Calculated properties

We ran B2GP-PLYP-D3(BJ)//ωB97X-D3(BJ) on the dissociative attachment process e + InH(NH₂)₂ → H⁻ + In(NH₂)₂ in the gas phase (remark: not checked against measurements) and found that its thermochemical threshold at 0 K is 2.43 eV.
We ran optB88-vdW//rev-vdW-DF2 on the surface reaction CH₃NH_ads → CH₃N_ads + H_ads on single-crystal Ru(10-15) (remark: the same calculation in rev-vdW-DF2 missed its lab check) and found that its E_a from the adsorbed reactant is 1.05 eV.